DFT results

1. L12 Pt3Sc (No. 221): DFT (PBE) lowest optical phonon at the zone centre (negative if imaginary) 115.8 cm⁻¹
2. Hf2LaNaO6 (No. 123): DFT (r2SCAN) (remark: doubtful: differences from other cells or methods may come from unequal k-meshes, smearings or other settings) electron effective mass 0.83 m_e
3. ZnSiN2 (zinc silicon nitride) (No. 187): r2SCAN+rVV10 density of states within about 0.2 eV of the Fermi level 0.362 states/eV per atom, mean Fermi velocity 3.583 10⁵ m/s
4. SnBi (No. 225): PET-OMAD-S (machine-learned potential) (remark: without LO-TO splitting) highest zone-center phonon 64 cm-1
5. CuCo4Cr3O12 (No. 204): PBE+U formation energy -1.3 eV/atom
6. TaSi2C3 (P3m1): MACE-MPA-0 (machine-learned potential) volume 12 Å³/atom
7. Cr2Nb3N5 (No. 12), +1.2% biaxial strain in the (100) plane: DFT (PBE) longest distance from N to its first shell of neighbours 2.257 Å, strain normal to the (100) plane -0.979 %
8. chalcopyrite zinc germanium phosphide, +1% uniaxial strain along [001]: DFT (PBEsol) mean transverse strain -0.312 %
9. ordered Hf0.5Zr0.5N (No. 123): SevenNet-0 (machine-learned potential) shear modulus (Hill average) 98.57 GPa, Young's modulus (Hill average) 263.6 GPa, elastic constant C11 394.5 GPa, elastic constant C12 248.2 GPa, elastic constant C13 166.7 GPa, elastic constant C33 476.0 GPa
10. ScAuO2 (No. 194), +3% biaxial strain in the (0001) plane: GW (G0W0 from PBE) (remark: doubtful: the step to a band edge, which was taken from another method's bands, may not hold here) calculated band gap 3.4 eV
11. CoFe2O4 (cobalt ferrite) (No. 227), at 20 GPa: optB86b-vdW density of states within about 0.4 eV of the Fermi level 0.779 states/eV per atom, spin polarisation near the Fermi level -81.56 %, largest spin moment on one atom 2.181 μB
12. ordered Ba0.5Ca0.5HfO3 (No. 99): vdW-DF-cx volume 14 Å³/atom
13. GeBi2Se2Te2 (No. 44): DFT (PBE) (remark: doubtful: it includes the strain energy of another functional's geometry) formation energy -0.1 eV/atom
14. NaLaTi2O6 (sodium lanthanum titanate) (No. 25), at 5 GPa: DFT-LDA (remark: doubtful) electron effective mass 0.57 m_e
15. cristobalite-type BPO4 (I-4), +1.5% biaxial strain in the (001) plane: MACE-MPA-0+D3(BJ) (machine-learned potential) lowest optical phonon at the zone centre (negative if imaginary) 216.6 cm⁻¹
16. NbTa2HfN4 (No. 187), +1.2% biaxial strain in the (0001) plane: DFT (PBEsol) lattice constant a 3.018 Å, lattice constant c 10.98 Å, density 13.22 g/cm³, mean distance to the nearest neighbour 2.207 Å, shortest distance from N to its first shell of neighbours 2.187 Å, longest distance from N to its first shell of neighbours 2.248 Å